## wurtzite GaN (P63mc), Mo on Ga's site, charge +2, spin 1/2, about Cs symmetry, nucleus: Ga with 4 N at 1.93 to 2.03 Å, 3.26 Å from the atom with the most spin, mean of 2 alike
hybrid DFT (HSE06) results
nuclear quadrupole coupling constant (NQCC) of gallium-69: 26.0 MHz
quadrupole asymmetry parameter: 0.06
Voronoi atomic spin population ρ: 0.009 electrons
s-projected spin magnetization within the atom's PAW sphere: 0.003 electrons
PAW-sphere p spin population of the atom: 0.006 electrons
d-orbital spin population in the atom's PAW sphere: 0.001 electrons

## β-Ga2O3 (C2/m), Li_Ga–V_O, charge +2, spin 1, on the Ga site with 4 O at a mean 1.84 Å and the O site with 3 Ga at a mean 1.91 Å, about Cs symmetry, nucleus: Ga with 4 O at 1.82 to 1.86 Å, 3.3 Å from the atom with the most spin
hybrid DFT (HSE06) results
nuclear quadrupole coupling constant (NQCC) of gallium-69: -19.8 MHz
quadrupole asymmetry parameter: 0.64
Voronoi atomic spin population ρ: -0.004 electrons
s-projected spin magnetization within the atom's PAW sphere: -0.002 electrons
PAW-sphere p spin population of the atom: -0.004 electrons
d-orbital spin population in the atom's PAW sphere: 0.002 electrons